Calculated properties

| compound | space group | system | method | remark | result |
|---|---|---|---|---|---|
| Ba₂SrTi₃O₉ | P4mm | neutral Ti vacancy (site 1 of 3), 30 atoms per supercell | DFT-r2SCAN | - | net μ_spin per cell 4 μ_B; highest spin magnetic moment among all atomic sites 0.504 μ_B |
| LiMg₂Ga | Fm3̄m | (110) facet, 4.6-Å-thick slab | DFT-PBEsol | doubtful | density of electronic states g(E) within roughly 0.2 eV on either side of the Fermi level 0.265 states/eV per atom |